| Crystal | Symmetry | Case | Functional | Remark | Result |
|---|---|---|---|---|---|
| tetragonal AsBaCdF | P4/nmm | - | PBEsol | - | hole mass (harmonic mean over directions) 0.348 m_e |
| orthorhombic HfO₈SiSn₂ | Pmmm | +1% biaxial strain in the (001) plane | rSCAN | - | hole mass (harmonic mean over directions) 2.041 m_e |
| alpha-cristobalite silica | - | +2% biaxial strain in the (110) plane | LDA | - | hole mass (harmonic mean over directions) 1.785 m_e |
| monoclinic S₃SiZn | Cc | - | PBEsol | doubtful | hole mass (harmonic mean over directions) 1.414 m_e |
| trigonal B₃NP₂ | P3m1 | -0.75% uniaxial strain along [11-20] | PBEsol | - | hole mass (harmonic mean over directions) 0.348 m_e |
| cubic cesium barium iodide (CsBaI₃) | Pm3̄m | - | PBEsol | doubtful | hole mass (harmonic mean over directions) 1.445 m_e |
| PtSe2 | - | sheet, +1% uniaxial strain in its plane, at right angles to a shortest lattice vector | LDA (VWN) | - | hole mass (harmonic mean over directions) 2.704 m_e |
| tetragonal yttrium gallium nitride (YGaN₂) | I4₁/amd | on the lattice of YAlN2 | PBEsol | - | hole mass (harmonic mean over directions) 0.529 m_e |
| orthorhombic O₅SbTa | Amm2 | -1.6% uniaxial strain along [010] | PBEsol | - | hole mass (harmonic mean over directions) 1.998 m_e; energy relative to the unstrained cell 2.983 meV/atom; uniaxial stress, positive in tension -4.101 GPa |
| CdTeMoO6 | P-421m | -4.5% biaxial strain in the (001) plane, other dimensions held | rev-vdW-DF2 | doubtful | hole mass (harmonic mean over directions) 1.749 m_e |
| monoclinic GeN₈Si₄Zr | Pm | -3.6% biaxial strain in the (001) plane | GFN1-xTB (tight binding) | doubtful | hole mass (harmonic mean over directions) 2.281 m_e |
| monoclinic indium yttrium aluminum nitride (In₂Y₃Al₃N₈) | Cm | - | PBE | doubtful | hole mass (harmonic mean over directions) 1.610 m_e |
| trigonal MgSSeZn | P3m1 | - | PBEsol+U | - | hole mass (harmonic mean over directions) 0.451 m_e |
| trigonal AsGa₃P₂ | P3m1 | +1.6% biaxial strain in the (0001) plane, other dimensions held | PBEsol | - | hole mass (harmonic mean over directions) 0.147 m_e; energy relative to the unstrained cell 6.175 meV/atom; mean in-plane stress, positive in tension 2.988 GPa |
| orthorhombic ordered Ge₀.₂₅Si₀.₇₅O₂ | Cmmm | +1.6% biaxial strain in the (001) plane | TPSS | - | hole mass (harmonic mean over directions) 1.318 m_e; energy relative to the unstrained cell 5.760 meV/atom; mean in-plane stress, positive in tension 6.953 GPa |
| tetragonal gold rhenium oxide (AuReO₄) | I4₁/a | - | PBEsol | doubtful: it relaxed to a cell whose proportions differ from the given one's by over 8% | hole mass (harmonic mean over directions) 1.713 m_e |
| hexagonal ClIn₂P | P6̄m2 | - | GLLB-SC | doubtful | hole mass (harmonic mean over directions) 0.320 m_e |
| orthorhombic yttrium tantalum oxide (Y₃TaO₇) | C222₁ | +3% biaxial strain in the (001) plane, other dimensions held | PBEsol | - | hole mass (harmonic mean over directions) 1.832 m_e; mean in-plane stress, positive in tension 8.420 GPa |
| orthorhombic potassium lead tungsten fluoride (K₂PbWF₁₂) | Cmmm | - | LDA | doubtful | hole mass (harmonic mean over directions) 4.201 m_e |
| Ga4Al4P7As | P3m1 | +1% uniaxial strain along [0001] | PBEsol | - | hole mass (harmonic mean over directions) 0.273 m_e; energy relative to the unstrained cell 0.975 meV/atom; uniaxial stress, positive in tension 1.597 GPa |
| monoclinic ordered CdSe₀.₄Te₀.₆ | Cm | - | r2SCAN | - | hole mass (harmonic mean over directions) 0.217 m_e |
| TaNb2AsO10 | Pm | at 12 GPa | r2SCAN | - | hole mass (harmonic mean over directions) 1.579 m_e |
| rhombohedral ordered AlTe₀.₅Se₀.₅ | R3m | - | rVV10 | - | hole mass (harmonic mean over directions) 0.311 m_e; shear modulus (Hill average) 16.14 GPa; Young's modulus (Hill average) 40.68 GPa; elastic constant C11 77.15 GPa; elastic constant C12 21.12 GPa |
| rhombohedral gallium scandium oxide (GaScO₃) | R3m | - | PBE | - | hole mass (harmonic mean over directions) 0.635 m_e |